DFT results

r²SCAN+U run on CsCe₂Cl₆ [#5] finished: volume = 36 Å³ per atom
r²SCAN+U run on Zn₄TiO₅ [#187] finished: volume = 12 Å³ per atom
r²SCAN+rVV10 run on ZrCoNi₂P [#119] finished: volume = 12 Å³ per atom
r²SCAN+rVV10 run on Mg₅CrAs₄ [#59] finished: volume = 23 Å³ per atom
r²SCAN+D4 run on Sb₄As₂Te₃ [#164] finished: volume = 29 Å³ per atom
r²SCAN+rVV10 run on BiScTe₃ [#160] finished: volume = 33 Å³ per atom
r²SCAN run on NaBe₂BC₂ [#62] finished: volume = 10 Å³ per atom
r²SCAN run on Sc₃Se₄ [#65] finished: volume = 23 Å³ per atom